Calculated properties

r²SCAN+U and HSE06 gives Ni1 O13 Te6 in R-3 a static dielectric constant κ of 22.7.
r²SCAN and r²SCAN+rVV10 gives Sr2ZnSbN in P21/m a static dielectric constant κ of 16.7.
r²SCAN and r²SCAN+rVV10 predicts that strontium calcium selenide (SrCa2Se3) in Immm has a static dielectric constant κ of 10.9.
DFT-r2SCAN predicts that Ca3GeSi2O9 in P-1 has a static dielectric constant κ of 7.3.
DFT-r2SCAN gives Ge3 S4 Sr1 in Pm a static dielectric constant κ of 22.8.
r²SCAN+U and HSE06 predicts that BaMnO(BO3) in Pnma has a static dielectric constant κ of 12.9.
r²SCAN and r²SCAN+rVV10 predicts that Mg1 Sb2 Te4 in R-3m has a static dielectric constant κ of 72.2.
r²SCAN and r²SCAN+rVV10 gives RbSbS2 in P-1 a static dielectric constant κ of 19.4.
DFT-r2SCAN gives δ′-SrSiO3 in P21/c a static dielectric constant κ of 9.0. When SrSiO3 (C2/c) is measured, the static permittivity is 7 (approximate value).
r²SCAN and r²SCAN+rVV10 gives magnesium mercury selenide (Mg3Hg2Se5) in I-4m2 a static dielectric constant κ of 11.5.
DFT-r2SCAN predicts that Sr2ZnO3 in Pnma has a static dielectric constant κ of 13.2.
r²SCAN and r²SCAN+rVV10 gives MgGa2Te2Se2 in P1 a static dielectric constant κ of 9.7.
r²SCAN+U and HSE06 predicts that As1 Cl1 Co2 O4 in P21/m has a static dielectric constant κ of 7.2.
DFT-r2SCAN predicts that Ba3CaF8 in I4/mmm has a static dielectric constant κ of 8.3.
r²SCAN and PBEsol+U gives manganese chromium sulfide (MnCr2S4) in C2/m a static dielectric constant κ of 16.5.
DFT-r2SCAN gives copper tantalum oxide (Cu2Ta4O11) in C2/c a static dielectric constant κ of 63.1.